Calculated properties

* Cs2HgI (Cmcm): GGA-PBEsol incompressibility 7 GPa
* ordered Sc0.625In0.375N (Immm): PET-OMAD-S (machine-learned potential) incompressibility 188 GPa
* TaTi3S4Se4 (P3m1): rVV10 incompressibility 46 GPa
* MgAl2Se4 (P-42m): GGA-PBEsol incompressibility 41 GPa
* Pt2CoAl (P4/mmm): GGA-PBEsol incompressibility 225 GPa
* Zn6SSe5 (P3m1): GGA-PBEsol incompressibility 67 GPa
* V2NiSi2 (Immm): SevenNet-0 (machine-learned potential) incompressibility 187 GPa
* HfTaNbC3 (P4mm): PET-OMat-S (machine-learned potential) incompressibility 274 GPa